Calculated properties

## C15 Co₂Nb
DFT-r2SCAN results
spin moment of Nb: 0.29 μB
spin moment of Co: 1.60 μB

## cubic niobium iron antimonide (NbFeSb) (F4̄3m)
optB86b-vdW results
spin moment of Nb: 0.00 μB
spin moment of Fe: 0.00 μB

## lacunar spinel Nb₄GaS₈
revPBE results
spin moment of Nb: 0.00 μB

## C14 Laves phase NbFe2 (P63/mmc)
revTPSS results
spin moment of Nb: 0.13 μB
spin moment of Fe: 1.68 μB

## C15 Cr₂Nb
B3LYP results
spin moment of Nb: 0.00 μB
spin moment of Cr: 0.00 μB

## hexagonal NbCo₃ intermetallic (P6₃mc)
DFT-PBEsol results
spin moment of Nb: 0.18 μB
spin moment of Co: 1.33 μB